Computed values

At the r²SCAN level, the C_Si-Mg_Si associate in β-silicon nitride (C1-symmetric defect with net charge -1) (remark: further local modes may be missing) shows a d_min(C–N) at the defect of 1.318 Å and a total spin magnetic moment of 1 μB.

At the r2SCAN+rVV10 level, a C atom (in a molecule with no bond to the surface; bonded to N and 3 C; one of 2 alike) of intact adsorbed SiH2(NHtBu)2 on amorphous SiO2 with 4.1 OH per nm² (coverage 0.69 per nm²) (remark: one small patch, and a learned potential made the glass; the surface is metastable, as it has a lower form) shows a d_C-N of 1.48 Å, a smallest bond length d(C–C) of 1.52 Å, a longest C–C bond of 1.53 Å and a height relative to the topmost heavy atom of the surface before adsorption of 0.2 Å.